Within HSE06 ΔSCF on r2SCAN+rVV10 geometries, a C atom (in C2H5O2; bonded to 3 H and C) of reacted acetic acid (turned into C2H5O2 (with H from the slab, on Si)) on α-cristobalite SiO2(101) with 4.9 Si-H per nm² (coverage 0.61 per nm²) (remark: not checked against measurements; other products may be lower) is found to have a C 1s CLS vs. the C site with 3 H and one C as bonded neighbors in gas-phase AcOH of -1.10 eV.
A C atom (bonded to 2 F and C, and to O of the surface) of intact adsorbed hexafluorobutadiene on bare monoclinic-phase ZrO2 (-111) substrate (coverage = 0.75/nm2) was studied in PBEsol ΔSCF on r2SCAN+rVV10 geometries (remark: not checked against measurements; at best metastable, as a reacted form is lower), where its C 1s CLS vs. the C site with 2 F and one C as bonded neighbors in gas-phase C4F6 equals -0.28 eV.
A C atom (in C6H17HfN3; bonded to 2 H and N, and to N of the surface) of reacted Hf(NMe2)4 (split into C6H17HfN3 (on N and Si), H (on N) and C2H6N (on Si)) on bare β-Si3N4 (10-10) surface (coverage = 0.76/nm2) was studied in HSE06 ΔSCF on r2SCAN+rVV10 geometries (remark: not checked against measurements; other products may be lower), where its C 1s core-level shift (CLS) vs. C bonded to 3 H and N in gas-phase TDMAH, averaged over 8 such atoms equals 1.49 eV.
Within PBEsol ΔSCF on r2SCAN+rVV10 geometries, a C atom (bonded to H and 2 C) of intact adsorbed acetylacetone (enol) on fluorinated monoclinic HfO2(001) with 7.6 × 10¹⁴ bridging F atoms/cm² (coverage = 0.95/nm2) (remark: not checked against measurements; one of several forms of this termination; the surface is metastable, as it has a lower form) is found to have a C 1s binding energy shift relative to C bonded to H and 2 C in gas-phase acetylacetone of 0.55 eV.
A C atom (bonded to H and 2 C; one of 4 alike) of intact adsorbed benzotriazole on amorphous Al2O3 with 7.2 OH groups/nm² (coverage = 0.90/nm2) was studied in r2SCAN ΔSCF on r2SCAN+rVV10 geometries (remark: not checked against measurements; one small patch, and a learned potential made the glass; the surface is metastable, as it has a lower form), where its core-level C 1s binding-energy shift (relative to C bonded to H and 2 C in gaseous benzotriazole, a mean over 4 such atoms) equals -0.02 eV, its initial-state part of the C 1s shift (relative to C bonded to H and 2 C in gaseous benzotriazole, a mean over 4 such atoms) equals 0.78 eV and its final-state (screening) part of the C 1s shift (relative to C bonded to H and 2 C in gaseous benzotriazole, a mean over 4 such atoms) equals -0.80 eV.
A C atom (bonded to 1 C at 1.33 Å and 3 Si at 1.97 to 1.99 Å; bonded to the added C; 0.2 Å into the 4H-SiC from the interface) at interstitial C (charge 0; 1.0 Å into the amorphous SiO2 from the interface) in a stack of SiO2/4H-SiC(1-100) stack was studied in r2SCAN ΔSCF on HSE06 geometries (remark: atoms' shifts narrowly missed their lab check; one small model of the interface; includes a wider rearrangement of the stack; atoms move off their sites), where its C 1s XPS chemical shift from the mean binding energy in the defect-free 4H-SiC interior equals 2.43 eV.
A C atom (bonded to 3 H and Si; one of 3 alike) of intact adsorbed SiMe3(NMe2) on TiO2(101) (anatase, clean surface) (coverage = 0.86/nm2) was studied in PBEsol ΔSCF on r2SCAN+rVV10 geometries (remark: not checked against measurements), where its C 1s CLS (reference: C bonded to 3 H and 1 Si in gaseous TMSDMA) equals 0.09 eV.
A C atom (in CH3; bonded to 3 H, and to Si of the surface) of reacted AlMeCl2 (split into AlCl3 (with Cl from the slab, with no bond to the surface) and CH3 (on Si)) on Cl-terminated Si(100)-(2×1) (one Cl per dimer atom) (coverage = 0.85/nm2) was studied in PBEsol ΔSCF on r2SCAN+rVV10 geometries (remark: not checked against measurements; other products may be lower), where its core-level C 1s binding-energy shift (relative to C bonded to 3 H and Al in gaseous AlMeCl2) equals -0.88 eV.